DFT results

When Sb impurity in TaC in Fm-3m, #225 (rich limits set by the pure elements or spontaneous vacancies, ignoring other compounds) is calculated with RPBE on r2SCAN geometries (remark: not checked against measurements), the Ta-rich equilibrium activation enthalpy of interstitial diffusion, with its most stable site as the zero of energy is 11.70 eV and the C-rich equilibrium activation enthalpy of interstitial diffusion, with its most stable site as the zero of energy is 12.11 eV. We ran HSE06-D3(BJ) on r2SCAN+rVV10 geometries on a bilayer of MoSSe (Se-Mo-S from the bottom) on MoSSe (S-Mo-Se from the bottom) sliding from AbA BcB to AbA CaC stacking (under a vertical pressure of 4 GPa, sites lettered from the bottom, anions in capitals) (remark: not checked against measurements) and found that its electrostatic potential step change (top − bottom, in vacuum) is 152.7 mV and its switchable 2D sheet polarization (half the size of the change in dipole per area normal to the plane) is 0.676 pC/m. When a Cl atom (in Cl4Si2; bonded to Si; one of 2 alike) of reacted Si2Cl6 (split into Cl4Si2 (on Al and N) and 2 × Cl (on Al)) on bare AlN(10-10) (coverage 1.08 per nm²) is calculated with r2SCAN+rVV10 (remark: other products may be lower), the d_Cl-Si is 2.02 angstrom and the height along the surface normal, measured from the adsorbate-free slab's topmost heavy atom is 3.4 angstrom. When an O vacancy plus S close to the interface between amorphous Al2O3 and β-phase Ga2O3(-201) (1.1 Å into the amorphous Al2O3 from interface 1) is calculated with HSE (remark: one site in one model; this method missed its lab check), the isotropic hyperfine coupling constant A_iso of the 33S nucleus with the most spin density, charge state +3 is 31.4 MHz. We ran rev-vdW-DF2//r2SCAN+rVV10 on the reaction O-H* + InMe3 → O-InMe2* + CH4 (first ligand exchange) on β-Si3N4(0001) with 6.0 OH and 6.0 NH per nm² (1.50 nm² cell) (remark: r2SCAN+rVV10 missed its lab check on barriers) and found that its E_a (from the adsorbed state) is 0.52 eV, its transition-state energy relative to the separated reactants is -0.15 eV, its reverse barrier from the adsorbed products is 1.52 eV and its overall barrier E_b (biggest climb from any state to a downstream state, up to and including desorption) is 0.52 eV. When the elementary step Al(C2H5)2Cl* + * → Al(C2H5)2* + Cl* on NiAl(100) with Al termination is calculated with rev-vdW-DF2 (remark: this method missed its lab check), the transition-state energy relative to the adsorbed reactant is 0.14 eV and the E_TS − E(gas-phase reactant) is -1.95 eV. We ran r2SCAN on HSE06 geometries on a P-on-Si substitution paired with a F-on-O substitution in sinoite (Si2N2O) (charge -1, spin 1/2, about C1 symmetry, nucleus: Si with 1 O at 1.64 Å and 3 N at 1.66 to 1.76 Å, 3.42 Å from the atom with the most spin, mean of 2 alike) (remark: this charge is never the stable one; the isotropic part lacks core polarization) and found that its isotropic part of the ²⁹Si hyperfine tensor is -31.6 MHz and its anisotropic part b of the silicon-29 hyperfine interaction (where A∥ = a + 2b) is -3.00 MHz. When Cu diffusion along the Ru(0001)/Ti-terminated TiN(111) coincidence interface (matched at 16:13 surface cells, rotated by 13.9°, TiN strained by 0.3% and 0.3%) is calculated with GGA-PBEsol (remark: the same calculation in r2SCAN missed its lab check; an idealized interface), the E_seg relative to the most stable bulk Ru site (negative = bound) is -0.66 eV. We ran HSE on an H interstitial near the interface of pseudomorphic Al0.5Ga0.5N with GaN(0001) (6.3 Å into the Al0.5Ga0.5N from interface 1, the Ga face, (0001), of GaN against Al0.5Ga0.5N, bonded to 1 Ga + 1 N at charge +1, bonded to 1 Al + 2 Ga at charge -1) (remark: one site in one model; its depth differs with its charge; this method missed its lab check) and found that its E(+1/-1) − E_V, with E_V of GaN is 2.88 eV, its (+1/-1) charge transition level below the CBM of GaN is 0.33 eV, its E(+1/-1) − E_V, with E_V of Al0.5Ga0.5N is 3.11 eV and its (+1/-1) charge transition level below the CBM of Al0.5Ga0.5N is 1.04 eV. When diffusion of the Ta vacancy along the Σ7 (21-30) twin boundary in WC-type TaN is calculated with RPBE (remark: not checked against measurements), the E_m along [0001] is 1.67 eV, the E_m along [4-510] is 3.84 eV, the minimum migration barrier over directions, relative to the bulk value is -0.05 eV and the migration barrier in the easiest direction minus the bulk's, plus the segregation energy is 0.00 eV. When solid Fe(C8H9O2)2 (C8H9O2 has SMILES CCOC([O-])=C1C=CC=C1) (molecular crystal, space group P21/c, 4 formula units per primitive cell) is calculated with rev-vdW-DF2, the average iron–carbon bond length is 2.042 angstrom, the smallest intermolecular O–H separation is 2.41 angstrom, the smallest intermolecular C–H separation is 2.74 angstrom, the smallest intermolecular O–C separation is 3.13 angstrom and the smallest intermolecular Fe–C separation is 4.28 angstrom. When an ordered monolayer of the carboxylic acid C13H23F3O2 (R-COOH → RCOO* + ½ H2, R = 12,12,12-trifluorododecyl) on bare W(110) surface is calculated with rev-vdW-DF2 (remark: not checked against measurements; a small difference, which magnifies errors; at one density or more, a carboxylate has bent over, and binds through its carbon too), the incremental reaction energy per added molecule (3.54 → 4.04 nm⁻², negative if exothermic) is -1.8 eV and the incremental reaction energy per added molecule (4.04 → 4.72 nm⁻², negative if exothermic) is -3.6 eV. When Rh migration by the vacancy mechanism in RuTi in Pm-3m (on Ru's site, paired with a vacancy of Ru, rich limits set by the pure elements or spontaneous vacancies, ignoring other compounds) is calculated with RPBE on r2SCAN geometries (remark: the same calculation in r2SCAN missed its lab check; an upper bound; diffusion in real samples may be far faster), the activation energy for diffusion including vacancy formation in the ruthenium-rich limit is 6.34 eV and the activation energy for diffusion including vacancy formation in the titanium-rich limit is 4.86 eV. When the reaction AlH3(N(CH3)3)* → AlH3* + N(CH3)3* on Al-terminated Al3Ti(110) precovered with 7.1 CH3 per nm² (1.4 nm² cell) is calculated with RPBE//rev-vdW-DF2 (remark: an adsorbed state may be short-lived; the layer has a lower arrangement that the search missed; the search may have missed a lower arrangement of the layer; the layer is metastable; the reactant is unbound in this method, so this means little; the top lies below the separated reactants or products), the transition-state energy relative to the adsorbed reactant is -0.15 eV. When the reaction Hf(cyclo[CCHCHCHCH])(NH)Cl* → Hf(cyclo[CCHCHCHCH])(NH)* + Cl* on Hf/N-terminated HfN(100) is calculated with rev-vdW-DF2 (remark: this method missed its lab check), the transition-state energy relative to the adsorbed reactant is 1.00 eV. We ran r2SCAN+rVV10 on polar o-Hf0.5Zr0.5O2 co-doped on the cation sublattice with Ga (3.12%) and P (3.12%) (stress-free, one quasi-random Hf15Zr15GaPO64 cell, uniform polarization reversal through the tetragonal structure) (remark: the tetragonal structure is distorted) and found that its V_TS per cation is 33.45 Å³ and its calculated energy gap (at the transition state) is 4.5 eV. We ran r2SCAN ΔSCF on r2SCAN+rVV10 geometries on a Sb atom (in a molecule with no bond to the surface; bonded to 3 O) of intact adsorbed Sb(OEt)3 on (101) surface of α-cristobalite SiO2 with a single-silanol density of 4.9 nm⁻² (coverage 0.61 per nm²) (remark: not checked against measurements; less sure, as electrons probably drifted into a level that the hole pulls down) and found that its core-level Sb 3d5/2 binding-energy shift (relative to Sb bonded to 3 O in gaseous Sb(OEt)3) is 0.03 eV and its final-state (screening) part of the Sb 3d5/2 shift (relative to Sb bonded to 3 O in gaseous Sb(OEt)3) is -0.69 eV. We ran r2SCAN+rVV10 on the reaction H2 → H* + H* (dissociative adsorption) on clean Al(111) (1.10 nm² cell) and found that its ZPE contribution to the surface reaction barrier E_a, referenced to the adsorbed reactant is -0.07 eV, its ΔE_ZPE of the TS with respect to the separated reactants is -0.04 eV, its ΔZPE_ads before reaction is 0.03 eV and its ZPE contribution to the overall reaction energy, from the separated reactants to the product is 0.03 eV. We ran TASK on r2SCAN+rVV10 geometries on a ferroelectric Pca2_1 Hf0.5Zr0.5O2(111) film sandwiched between Ru(0001) electrodes under short-circuit conditions (6 cation planes thick, ordered alloy, hcp Ru strained to fit the film, abrupt single-domain model, polarization counted from cubic fluorite, with Sc in place of all the outermost cations and 1/2 O removed for each outermost cation at its top interface, polarized away from the top interface) (remark: not checked against measurements) and found that its change in electron barrier height at the top interface relative to the stoichiometric interface is 0.36 eV. When Si–Sn bond oxidation in SiH2(OH)-SnH3 (SiGeSn cluster model) by aqueous H2O2 (3 further explicit waters, etchant at 1 mol/L, multistep oxidation) is calculated with LC-ωPBE-D3(BJ)/SMD//B3LYP-D4 (remark: this method missed its lab check), the maximum Gibbs energy rise from the reactants or any minimum to a later transition state at 25 °C is 91.0 kJ mol⁻¹ and the log10 of the reaction rate per bond in 1/s from the Eyring equation at 25 °C with 1 M etchant is -3.1. We ran RPBE//rev-vdW-DF2 on the elementary step Ir(CH3C(O)CHC(CH2)O)(acac)2* -> Ir(acac)2* + CH3C(O)CHC(CH2)O* over Ir(100) (acac: acetylacetonate) (remark: the barrier may be too low, as DFT didn't follow the whole path) and found that its transition-state energy relative to the adsorbed reactant is 0.25 eV. We ran optB86b-vdW on r2SCAN geometries on an In-on-C substitution in Mo2C in Pbcn, #60 (rich limits set by the pure elements or spontaneous vacancies, ignoring other compounds) (remark: not checked against measurements) and found that its defect formation energy of dissolved In, Mo-rich chemical potentials, bulk In reference is 7.11 eV and its defect formation energy of dissolved In, C-rich chemical potentials, bulk In reference is 7.67 eV. When Cl on C's site next to vanadium (V, which isn't a vacancy) on Si's site in 4H-SiC in P63mc (4H polytype, charge +1, spin 3/2, on the quasi-cubic site of C and the quasi-cubic site of Si, about Cs symmetry, nucleus: Cl with 3 Si at 2.24 to 2.55 Å and 1 V at 2.35 Å, part of the defect, 2.35 Å from the atom with the most spin) is calculated with HSE, the ³⁵Cl NQCC is 15.6 MHz, the EFG asymmetry parameter η is 0.63, the ∫(ρ↑ − ρ↓) dV over the atom's Voronoi cell is 0.055 electrons, the local s-channel spin population (PAW-sphere projection) is 0.007 electrons, the local p-channel spin population (PAW-sphere projection) is -0.006 electrons and the d-projected spin magnetization within the atom's PAW sphere is 0.015 electrons. We ran rev-vdW-DF2 on an isolated Sn atom on Ru(0001) precovered with 1 ML of fcc-site H (remark: the same calculation in r2SCAN+rVV10 missed its lab check on barriers) and found that its ΔE_hop, easy direction is 0.617 eV.